Calculations on the reaction O-SiMe3* + HfCl4 → O-HfCl3* + SiMe3Cl (inhibitor's displacement; following O-H* + SiMe3(NMe2) → O-SiMe3* + HNMe2; the grafted Si is bonded to one O of the surface) on α-cristobalite SiO2(101) terminated by 4.9 non-geminal single silanol groups per nm² (slab model with a 1.63 nm² lateral cell) with ωB97M-V//r2SCAN+rVV10 (remark: not checked against measurements) yield a precursor-state adsorption energy before reaction (negative = bound) of -1.17 eV, a net reaction energy including product desorption, from separated reactants to separated products of -0.32 eV, a reaction energy from separated reactants to separated products, best site found of -0.39 eV, a reaction energy ΔE, separated reactants → adsorbed products (before desorption) of -0.78 eV and an energy cost of desorbing the gaseous product from the surface of 0.46 eV.
With rev-vdW-DF2//r2SCAN+rVV10, we obtain for the etch step (*Si)2(*SiF)SnF + HF(g) → (*Si)(*SiF)SnF2 + *SiH (HF breaking the Sn-Si back bond; Sn in place of the reacting Si atom) on dimerized Si(100)-(2×1) with one terminal Si-F bond per dimer atom (simulation box with 1.18 nm² in-plane area) (remark: not checked against measurements) an adsorption energy of the pre-reaction complex (negative if exothermic) of -0.60 eV and an energy of reaction (infinitely separated reactants to product) of 0.10 eV.
With ωB97M-V//r2SCAN+rVV10 with a CCSD(T) cluster correction, we obtain for the reaction N-H* + BCl3 → N-BCl2* + HCl (first ligand exchange) on β-Si3N4(0001) with 6.0 surface NH2 and 6.0 surface NH species per square nanometre (slab model with a 1.50 nm² lateral cell) (remark: not checked against measurements) a precursor-state adsorption energy before reaction (negative = bound) of -1.73 eV, a net reaction energy including product desorption, from separated reactants to separated products of -0.84 eV, a reaction energy ΔE, separated reactants → adsorbed products (before desorption) of -0.83 eV and an energy cost of desorbing the gaseous product from the surface of -0.02 eV.
Calculations on the reaction Si2H6(g) + H* → Si2H5* + H2(g) (exchange with a surface group; the molecule's Si atom gives one of its own H atoms to the leaving group, and takes the surface's) at a surface Ge atom next to Si on H/Si(001)-(2×1) (slab model with a 2.36 nm² lateral cell) with HSE06-D3(BJ)//r2SCAN+rVV10 (remark: not checked against measurements) yield a precursor-state adsorption energy before reaction (negative = bound) of -0.53 eV, a net reaction energy including product desorption, from separated reactants to separated products of -0.61 eV, a reaction energy ΔE, separated reactants → adsorbed products (before desorption) of -0.69 eV and an energy cost of desorbing the gaseous product from the surface of 0.07 eV.
Calculations on the reaction Si3H8(g) → Si2H5* + SiH3* (dissociative adsorption) at the two atoms of one dimer (bare Ge and bare Ge) on otherwise Cl-terminated Ge(001)-(2×1) (slab model with a 2.56 nm² lateral cell) with r2SCAN+rVV10 (remark: not checked against measurements) yield a precursor-state adsorption energy before reaction (negative = bound) of -0.90 eV and an energy of reaction from isolated reactants to product, at the best site identified of -2.32 eV.
Calculations on the etch step NF3(g) → 2 F (each on 1 Hf) + NF (on 1 O) (NF3 breaking its N-F bond) on clean a-HfO2 (periodic surface cell, 1.19 nm² in area) with ωB97M-V//r2SCAN+rVV10 (remark: not checked against measurements; one patch of a glass that a learned potential made) yield an adsorption energy of the unreacted molecule (negative = exothermic) of -0.58 eV and a product energy with respect to the separated reactants of -5.04 eV.